compound & symmetry & case & method & remark & result \\
\hline
(11-20) 180° domain wall in wurtzite Al$_{0.833}$Mg$_{0.083}$Hf$_{0.083}$N & - & armchair 180° wall, one random site decoration, 240 sites & PBEsol on r2SCAN+rVV10 geometries & not checked against measurements & σ$_{DW}$ 258 mJ/m²; mean ΔE$_{DW}$,mig (flat wall, single step) 213 mJ/m² \\
reaction cyclo[CCCHCHCH]* → CHCHCCCH* on Co/Si-terminated CoSi$_{2}$(110) & - & - & RPBE//rev-vdW-DF2 & not checked against measurements; the surface itself rearranges & reaction energy with each species adsorbed separately 0.62 eV \\
YAl3N4 & Cm & Re on Al's site, an ordered alloy, on the 2a site with 4 N neighbours at a mean 1.96 Å & DD-RSH-CAM & - & closest rhenium–nitrogen distance, charge state +4 1.78 Å; displacement of Re from the lattice site in charge state +4 0.11 Å; closest rhenium–nitrogen distance, charge state +3 1.80 Å; displacement of Re from the lattice site in charge state +3 0.08 Å; closest rhenium–nitrogen distance, charge state +2 1.83 Å; displacement of Re from the lattice site in charge state +2 0.09 Å \\
bare cubic TaN(100), distorted & - & surface Ta atom (bonded to 5 N, and to Sn of the adsorbate; 0.7 Å below the adsorbate-free surface's top heavy atom) beside reacted Sn(NMe2)4 (split into C6H18N3Sn (on Ta) and C2H6N (on Ta)), coverage 0.65 per nm² & r2SCAN+rVV10 & the thin slab distorts; the surface is metastable, as it has a lower form; other products may be lower & shortest Ta-N bond distance 2.17 Å; maximum Ta–N bond length 2.38 Å; Ta(surface)-Sn(adsorbate) bond distance 2.82 Å \\
gaseous WF5(OEt) & - & name: ethoxopentafluorotungsten & G0W0@ωB97X-D3(BJ)//ωB97X-D3(BJ) & not checked against measurements & binding energy of occupied level 7, counted from the highest, with levels of like energy grouped 15.3 eV; binding energy of occupied level 8, counted from the highest, with levels of like energy grouped 15.5 eV; binding energy of occupied level 9, counted from the highest, with levels of like energy grouped 15.8 eV; binding energy of occupied level 10, counted from the highest, with levels of like energy grouped 16.0 eV; binding energy of occupied level 11, counted from the highest, with levels of like energy grouped 16.4 eV; binding energy of occupied level 12, counted from the highest, with levels of like energy grouped 16.9 eV \\
Ge(111), with one H on each top Ge atom & - & etch step (*Ge)SiH(OH)2 + HCl(g) → *GeH + SiHCl(OH)2(g) (HCl breaking the last Si-Ge back bond), 1.25 nm² cell & HSE06-D3(BJ)//r2SCAN+rVV10 with a CCSD(T) cluster correction & r2SCAN+rVV10 missed its lab check on barriers & reaction barrier measured from the adsorbed initial state 1.48 eV; saddle-point energy relative to the separated-reactant asymptote 1.19 eV; backward barrier from the surface-bound products 2.10 eV \\
4H-SiC (11-20), clean & - & Si atom (in ClH2Si; bonded to 2 H and Cl, and to C of the surface) of reacted SiH2Cl2 (split into ClH2Si (on C and Si) and Cl (on Si)), surface concentration Γ = 0.93 nm⁻² & HSE06 ΔSCF on r2SCAN+rVV10 geometries & not checked against measurements; other products may be lower & Si 2p3/2 core-level shift relative to Si bonded to 2 H and 2 Cl in gas-phase SiH$_{2}$Cl$_{2}$ -1.57 eV \\
an O vacancy near the interface of SiO2 on the polar faces of Al0.25Ga0.75N & - & 1.4 Å into the amorphous SiO2 from interface 1, the metal face, (0001), of Al0.25Ga0.75N against SiO2, at a site bonded to 1 Ga + 2 Si & TASK & one site in one model; shallow levels aren't counted; includes a wider rearrangement of the stack; the carrier is trapped on other atoms nearby & stable charge state at the VBM of Al$_{0.25}$Ga$_{0.75}$N 2 e; favored charge state under n-type-limit conditions, E$_{F}$ = E$_{C}$ of Al$_{0.25}$Ga$_{0.75}$N -2 e \\
wurtzite AlN & P63mc & Ca on Al's site next to interstitial H, net spin 1 μB at charge -1 and 0 μB at charge -2 & DFT-r2SCAN & one charge is never the lowest (negative U); the pair isn't bound at some charges; such values missed their lab check & E(q = -1, R$_{eq}$ of q = -2) − E(q = -1, R$_{eq}$ of q = -1) 1.00 eV; electron–phonon coupling strength (Huang–Rhys factor) in charge state -1, from the geometry of charge state -2 16; effective phonon energy at charge -1, -1/-2 configuration coordinate 54 meV; E(q = -2, R$_{eq}$ of q = -1) − E(q = -2, R$_{eq}$ of q = -2) 1.28 eV; electron–phonon coupling strength (Huang–Rhys factor) in charge state -2, from the geometry of charge state -1 18; effective phonon energy at charge -2, -1/-2 configuration coordinate 65 meV \\
[Pb(C$_{3}$H$_{2}$O$_{4}$)(OH)(H$_{2}$O)$_{2}$]- in aqueous media & - & distorted seesaw, singlet, ligand bound by 1 carboxyl O; ligand, in any protonation state: malonate & ωB97M-V/SMD//B3LYP-D4 with no outer waters & - & Pb-O(carboxyl) bond order (Wiberg) 0.31; lead–hydroxo Wiberg bond order (WBO) 0.59; minimum Pb–water Wiberg bond order 0.19; max Wiberg BO for Pb–aqua bonds 0.20 \\
SiH$_{3}$CH$_{3}$* → SiH$_{2}$CH$_{3}$* + H* on Ni/Si-terminated NiSi(111) with 1.9 Me-amd per nm² & - & 1.54 nm² cell, Me-amd: N,N'-dimethylacetamidinate & rev-vdW-DF2 & this method missed its lab check on clean surfaces' barriers; the layer rearranges into a higher form than its reference, and a lower one may exist; the search may have missed a lower arrangement of the layer & E$_{a}$ of the reverse step, with the products adsorbed apart as the reference 1.37 eV \\
wurtzite gallium(III) nitride & P6$_{3}$mc, hexagonal & In–Ga complex ($\mathrm{In_{Ga}}$–$\mathrm{Ga_{i}}$), charge +3, atom: Ga with 4 N at 1.93 to 2.31 Å and 6 Ga at 2.38 to 2.63 Å, part of the defect & DFT-r2SCAN & - & Ga Bader charge q (ground state) 1.56 e; defect-induced change in the Bader charge on gallium -0.05 e \\